First-principles data

[transition-state theory on optB88-vdW//r2SCAN+rVV10] clean (100) facet of Cu, reaction MoCl5 → MoCl5* (between the inhibitors) at a full inhibitor layer of butanethiol (bound by BuSH → C4H9S* + ½ H2; 5.9 per nm²), less one molecule per cell,, lateral cell area 1.01 nm², under 10 Pa of gas (remark: not checked against measurements; from a constrained structure, not a true saddle; the adsorbed precursor is ionized, so this holds only at about one per cell; the inhibitors move aside, over an unknown barrier; the product can fall back, so it assumes a further step that takes 1 s; the reference layer relaxed to a lower form; the top may be a constrained point on the way into the layer; with estimated vibrations): log10 of the net rate per site in s⁻¹, ignoring competing reactions (250 °C) = 1.9, log10 of the net rate per site in s⁻¹, ignoring competing reactions (400 °C) = 0.9, log10 of the net rate per site in s⁻¹, ignoring competing reactions (550 °C) = -1.4